DFT results

At the DFT (PBEsol) level, RhSn2 in Fm-3m, no. 225 shows an energy of formation of -0.4 eV per atom.